Simulation summary

With r2SCAN+rVV10 on rescaled rev-vdW-DF2 geometries, we obtain for atomic nitrogen occupying a subsurface interstice of nickel/silicon-terminated NiSi(010) (with b < a < c, 10.4 N/nm² adsorbed layer (6 per cell), its most weakly bound atom at the lowest-energy site 2.15–4.3 Å deep, the rest of the layer staying on the surface) (remark: the same calculation in rev-vdW-DF2 missed its lab check on pure metals) an energy relative to the N adatom of 1.54 eV.